First-principles data

| Formula | Space group | System | Functional | Result |
|---|---|---|---|---|
| Rh8Ge | I4/mmm | +3% isotropic strain within the (110) plane | CHGNet 0.3.0 (machine-learned potential) | strain energy 7.795 meV atom⁻¹; ⟨σ∥⟩ (tension positive) 2.112 GPa |
| RbMgCuTe2 | I-4m2 | [110] axis strained uniaxially by +3% | DFT-PBEsol | strain energy 1.957 meV atom⁻¹; σ_uniaxial (tensile > 0) 0.734 GPa |
| TaMoRh8 | Cmmm | +1% isotropic strain within the (001) plane | PET-OMat-S (machine-learned potential) | strain energy 3.056 meV atom⁻¹; ⟨σ∥⟩ (tension positive) 3.278 GPa |
| Cu4ZnHgSn2Se6Te2 | Cm | ε = +3% along [010], all other strain components zero | optPBE-vdW | strain energy 5.281 meV atom⁻¹; σ_uniaxial (tensile > 0) 2.151 GPa |